Simulation summary

Formula & Case & Method & Remark & C_Q (e²qQ/h) of ¹⁷O [MHz] & Quadrupole asymmetry parameter η \\
\hline
InGaZnO$_{4}$ in the amorphous state & O atom (bonded to 2 In and 1 Ga; 3.60 Å from the defect) at interstitial H (charge -1; as H on metal; nearest metals Zn at 1.7 Å, In at 2.1 Å, Zn at 2.9 Å, Ga at 3.0 Å and In at 3.2 Å) & r2SCAN & such values missed their lab check; a learned potential made the glass; usually not the lowest form at this charge; includes a lasting rearrangement of the glass & 4.59 & 0.88 \\